r2SCAN on HSE06 geometries predicts that the Cu_i–Al_Si pair in alpha-quartz SiO2 [#154] (charge -1, spin 1/2, about C2 symmetry, nucleus: Si with 4 O at 1.65 to 1.72 Å and 1 Cu at 2.30 Å, 2.3 Å from the atom with the most spin) (remark: this charge is never the stable one; the isotropic part lacks core polarization) has an isotropic ²⁹Si hyperfine coupling a of -291 MHz and an axial ²⁹Si hyperfine coupling b (A∥ = a + 2b) of -20.4 MHz.
HSE06 predicts that the Bi_Y defect in cubic Y2O3 [#206] (8a site, 6-fold coordinated by O, average neighbour distance 2.28 Å, with elemental reservoirs) (remark: a hybrid suits this metal reservoir poorly; not checked against measurements) has a formation energy with Fermi level in mid gap of 6.86 eV, a most stable charge with Fermi level in mid gap of 0.00 e, a formation energy with Fermi level at valence band top (charge +2) of 3.26 eV, a formation energy with Fermi level at valence band top (charge 0) of 6.86 eV and a formation energy with Fermi level at valence band top (charge -2) of 16.24 eV.
r2SCAN+rVV10 predicts that the reaction Ru(tmm)(CO)3 → Ru(tmm)(CO)2* + CO (Ru(tmm)(CO)3 = tricarbonyl(trimethylenemethane)ruthenium) at a full inhibitor layer of butylamine (bound by BuNH2 → C4H11N*; 1.7 per nm²), less one molecule per cell, on amorphous Si3N4 with 4.3 NH2 and 4.3 NH per nm² (1.16 nm² cell) (remark: an unconfirmed saddle; one patch of a glass that a learned potential made; other bonds change too; the slab has a lower form) has a reacting Ru-N distance at the transition state of 2.79 Å and a reacting Ru-C distance at the transition state of 2.60 Å.
DD-PBE0 on HSE06 geometries gives Cu on C's site in C [Fd-3m] (charge +1, spin 1, about C3v symmetry, nucleus: C with 4 C at 1.52 to 1.55 Å and 1 Cu at 2.48 Å, 2.48 Å from the atom with the most spin, mean of 3 alike) an isotropic ¹³C hyperfine coupling a of -6.38 MHz, an axial ¹³C hyperfine coupling b (A∥ = a + 2b) of 0.86 MHz and a net spin on the atom (in its Voronoi cell) of 0.002 electrons.
ωB97M-V//r2SCAN+rVV10 predicts that the reaction Al* + 3 F* + 2 SiCl4(g) → Al vacancy + AlFCl2(g) + 2 SiFCl3(g) at a top Al atom (originally bonded to 3 F and 3 O) on fluorinated α-Al2O3(0001) with 10.2 F/nm² (1.37 nm² cell of a rebuilt version of the surface) (remark: r2SCAN+rVV10 missed its lab check on which materials etch; the starting site has a lower form; the surface has many rebuilt forms, and lower ones may exist) has an overall reaction energy per atom removed of 3.97 eV.
rev-vdW-DF2 gives Ru(Me-amd)2(CO) adsorbed on Ru/Si-terminated CsCl-type RuSi(110) (Me-amd: N,N'-dimethylacetamidinate) a shortest bond from adsorbate Ru to surface Si of 2.31 Å, a shortest bond from adsorbate Ru to surface Ru of 2.79 Å, a shortest bond from adsorbate N to surface Ru of 2.15 Å, a longest C-N bond length within the adsorbate of 1.49 Å, a C-C bond length within the adsorbate of 1.51 Å and a Ru-N bond length within the adsorbate of 2.14 Å.
ωB97M-V//ωB97X-D3(BJ) gives the gas-phase dissociation W(CO)(N2)⁺ → W(CO) + N2⁺ (remark: not checked against measurements; unsure, as CCSD(T) disagrees; a ground state's spin is unsure) a dissociation energy at 0 K of 10.33 eV.
ωB97M-V//ωB97X-D3(BJ) gives the gas-phase dissociation MoCl4(OtBu)⁻ → MoCl4 + OtBu⁻ (remark: not checked against measurements) a dissociation energy at 0 K of 4.22 eV.
scalar-relativistic PBE0 predicts that the isolated neutral Co–La diatomic system (lowest-lying state found, measured from the free-atom dissociation limit) (remark: not checked against measurements) has an interaction energy (1.3 Å apart) of 25.72 eV, an interaction energy (1.4 Å apart) of 13.64 eV, an interaction energy (1.5 Å apart) of 6.257 eV, an interaction energy (1.6 Å apart) of 1.875 eV, an interaction energy (1.8 Å apart) of -1.814 eV and an interaction energy (2 Å apart) of -2.336 eV.
harmonic transition-state theory on optB88-vdW//rev-vdW-DF2 predicts that the elementary step CH3OH* → CH3O* + H* on EtCp-covered Ru(0001) (1.9 EtCp nm⁻²) (1.59 nm² of surface per periodic cell) (remark: the same calculation in rev-vdW-DF2 missed its lab check on clean surfaces' barriers; any barrier to entering the layer is left out) has a log10 of the reaction probability per collision from the gas (300 °C, if the layer doesn't block it) of -2.3.
rev-vdW-DF2 gives Al(C2H5)F2* → Al(C2H5)F* + F* on the Al-terminated Al3Ti(110) surface (remark: this method missed its lab check) an activation barrier from the adsorbed reactant of 0.58 eV and an energy of the transition state relative to the gas-phase reactant of -1.34 eV.
ωB97M-V//ωB97X-D3(BJ) predicts that gaseous SiF2(NEtMe) (name: (ethylmethylamido)difluorosilicon) has a Si 3s share of the orbital emptied by vertical ionization of 29 %, a Si 3p share of the orbital emptied by vertical ionization of 26 %, a N 2p share of the orbital emptied by vertical ionization of 21 %, a F 2p share of the orbital emptied by vertical ionization of 10 %, a share of the orbital emptied by vertical ionization that lies outside the free atoms' occupied shells of 6 % and a root-mean-square radius of the orbital emptied by vertical ionization of 1.8 Å.
HSE06 gives the Rh_W defect in 2H-WS2 (remark: less sure for a partly filled d or f shell) a transition level above valence band (0/-1) of 0.71 eV and a transition level below conduction band (0/-1) of 0.88 eV.
HSE06 on r2SCAN geometries predicts that an O atom (bonded to 2 In and 1 Ga; 3.55 Å from the defect) at an O vacancy (charge +2; the missing O was bonded to 1 In, 1 Ga and 2 Zn; nearest metals Zn at 2.4 Å, In at 2.4 Å, Zn at 2.6 Å, Ga at 2.8 Å and Ga at 3.6 Å) in In-Ga-Zn oxide (amorphous, 1:1:2 metal atomic ratio) (remark: such values missed their lab check; a learned potential made the glass; includes a lasting rearrangement of the glass) has a quadrupole coupling C_Q of ¹⁷O of 5.43 MHz.
HSE06 gives amorphous InGaZnO4 (remark: a learned potential made the glass; this method's gaps are too narrow, to judge by measurements; larger cells give narrower gaps) a theoretical gap with tail states of 2.49 eV.
r2SCAN+rVV10 gives a vacuum-separated HfO2 (100) slab containing 2 cation planes and constructed from the antipolar orthorhombic structure (space group Pbca) (indices based on a 10.0 × 5.2 × 5.0 Å unit cell, bare surfaces) (remark: not checked against measurements) a mean bond length of O bound to 2 cations (at the surface) of 1.96 Å, a mean Bader charge of O bound to 2 cations (at the surface) of -1.21 e, a mean bond length of O bound to 4 cations (at the surface) of 2.18 Å and a mean Bader charge of O bound to 4 cations (at the surface) of -1.34 e.
r2SCAN gives fluorine segregated at the Ir(111)∥TiN(001) coincidence interface (one solute per 1.02 nm² of interface, lattice-matched at 16:11 surface cells with a 4.3° twist, mismatch strain of 3.6% and 0.3% taken up by TiN) (remark: this method missed its lab check; an idealized interface, with no sites tried inside the TiN) a Rice-Wang change in the work of separation per solute atom (negative if embrittling) (solute on the TiN fracture surface) of -3.62 eV and a change in the work of separation per area (solute on the TiN fracture surface) of -0.57 J/m².
transition-state theory on rev-vdW-DF2//r2SCAN+rVV10 predicts that the reaction [C2H6N]* + Hf(OtBu)4 → OtBu* + [C2H6N]Hf(OtBu)3 (Hf(OtBu)4 = tetrakis(tert-butoxo)hafnium) at a full inhibitor layer of bis(dimethylamino)dimethylsilane (bound by SiMe2(NMe2)2 → SiC4H12N* + C2H6N*; 1.3 per nm²) on W (110), bare (at a gas pressure of 10 Pa, in a 1.48 nm² simulation cell) (remark: not checked against measurements; from a constrained structure, not a true saddle; the final products' energy is unknown; with estimated vibrations) has a log10 of the net rate per site in s⁻¹, ignoring competing reactions (150 °C) of -50.7, a log10 of the net rate per site in s⁻¹, ignoring competing reactions (250 °C) of -42.4 and a log10 of the net rate per site in s⁻¹, ignoring competing reactions (350 °C) of -36.8.
r2SCAN-D4//ωB97X-D3(BJ) gives the gas-phase dissociative electron attachment e⁻ + MeOCH2CH2OMe → CH3OCH2CH2 + OCH3⁻ (parent molecule: 1,2-dimethoxyethane) (remark: not checked against measurements) a thermochemical threshold energy at 0 K of 1.79 eV.
r2SCAN+rVV10 on rescaled PBEsol geometries predicts that the [01-1] step (for a miscut toward (111)) on the (211) surface of cubic Mo [#229] (unreconstructed, monatomic height) (remark: not checked against measurements; not converged with the slab's thickness or the k-mesh; not resolved from the numerical error) has a step-step repulsion coefficient A (in an energy per length of A/w² for terraces of width w) of -506 meV Å.
scalar-relativistic r2SCAN gives the isolated neutral Mg–Ca diatomic system (head-on impact, CM-frame energies, lowest electronic state obtained) (remark: not checked against measurements) a distance of closest approach (at 1000 eV) of 0.4176 Å and a distance of closest approach (at 3000 eV) of 0.2555 Å.
RPBE//r2SCAN+rVV10 predicts that the ligand transfer O* + SOCl2 → O-SOCl* + Cl*, which hands Cl to a top Cu atom (originally bonded to 1 O) on Cu2O(111) at zero adsorbate coverage (simulation cell with a 1.24 nm² cross-section parallel to the surface) (remark: not checked against measurements; a higher saddle may lie on the way; a lower path may exist; the path was followed in a higher electronic state; the saddle covers only a later part of the step; the saddle may be that of another motion) has a transition-state energy (relative to the separated reactants) of -0.51 eV.
r2SCAN on HSE06 geometries predicts that the Ge_i defect in diamond cubic Si (charge +1, spin 1/2, about C3v symmetry, nucleus: Si with 4 Si at 2.34 to 2.49 Å and 1 Ge at 2.46 Å, 2.46 Å from the atom with the most spin, mean of 3 alike) (remark: this charge is never the stable one; probably depends on the cell's size; the isotropic part lacks core polarization) has an isotropic ²⁹Si hyperfine coupling a of -32.4 MHz and an axial ²⁹Si hyperfine coupling b (A∥ = a + 2b) of -2.26 MHz.
LDA predicts that TiO2 in the rutile structure ((001) film, +3% biaxial strain, space group I-4, ideal rutile axes with a ≤ b) (remark: the same calculation in PBEsol on the r2SCAN+rVV10 structure missed its lab check) has an optical permittivity along a of 6.75, an optical permittivity along b of 6.75 and an optical permittivity along c of 8.67.
PBE0-D3(BJ)//ωB97X-D3(BJ) gives the gas-phase dissociation GeCl2(NEtMe) → GeCl(NEtMe) + Cl (remark: not checked against measurements) a bond dissociation energy at 0 K of 2.11 eV.
HSE06 (relaxed in HSE06) gives substitutional N at the O site in a-InGaZnO with In:Ga:Zn = 2:3:1 (O site, pre-defect bonds 1.86/2.06 Å to Ga and 2.20/2.23 Å to In, E_F = E_C, vs. ½N2 and ½O2) (remark: a learned potential made the glass; not checked against measurements, and a related check on crystals missed; one site in one model) a formation energy (charge +1) of 5.77 eV and a formation energy (charge 0) of 4.82 eV.
optB88-vdW//rev-vdW-DF2 predicts that the dissociation of adsorbed Al(CH3CH(CH2)CH3)F into adsorbed AlF and CH3CH(CH2)CH3 on Al-terminated RuAl(100) (remark: the same calculation in rev-vdW-DF2 missed its lab check) has an activation barrier from the adsorbed reactant of 0.80 eV.
rev-vdW-DF2 predicts that an adlayer of atomic B on Rh(211) (1.07 nm² cell) (remark: the surface itself rearranges) has a mean formation energy per adsorbate (3.7 per nm², against BH3(g) and H2(g)) of -2.02 eV, a mean formation energy per adsorbate (9.4 per nm², against BH3(g) and H2(g)) of -1.93 eV, a mean formation energy per adsorbate (10.3 per nm², against BH3(g) and H2(g)) of -1.92 eV, a mean formation energy per adsorbate (16.9 per nm², against BH3(g) and H2(g)) of -1.64 eV, a mean formation energy per adsorbate (20.6 per nm², against BH3(g) and H2(g)) of -1.55 eV and a mean formation energy per adsorbate (22.5 per nm², against BH3(g) and H2(g)) of -1.53 eV.
CCSD(T)//ωB97X-D3(BJ) predicts that the gas-phase dissociative ionization e⁻ + PMe → P⁺ + CH3 + 2 e⁻ (remark: not checked against measurements) has a thermochemical threshold energy at 0 K of 13.10 eV.
scalar-relativistic r2SCAN predicts that the isolated neutral Ag–Pt diatomic system (lowest-lying state found, measured from the free-atom dissociation limit) (remark: not checked against measurements; lacks spin-orbit coupling, which matters here) has an interaction energy (1.8 Å apart) of 5.594 eV, an interaction energy (2 Å apart) of 0.462 eV, an interaction energy (2.2 Å apart) of -1.511 eV and an interaction energy (2.4 Å apart) of -2.199 eV.
B3LYP-D4/C-PCM with 12 explicit outer waters gives C4H13N3 in an aqueous medium (singlet; ligand, in any protonation state: diethylenetriamine) a mean number of hydrogen bonds donated to the outer waters of 0.7 and a mean number of hydrogen bonds accepted from the outer waters of 3.
harmonic transition-state theory on r2SCAN+rVV10//rev-vdW-DF2 gives CH2NH* → CH2* + NH* on the Si-terminated ZrSi2(021) surface (c < a < b) (remark: the same calculation in rev-vdW-DF2 missed its lab check on barriers) a log10 of the forward rate constant in s⁻¹ (200 °C) of 4.2, a log10 of the forward rate constant in s⁻¹ (300 °C) of 5.8, a log10 of the forward rate constant in s⁻¹ (400 °C) of 7.0, a log10 of the backward rate constant in s⁻¹ (300 °C, per site at unit coverages) of -4.3 and a log10 of the reaction probability per collision from the gas (300 °C) of 0.0.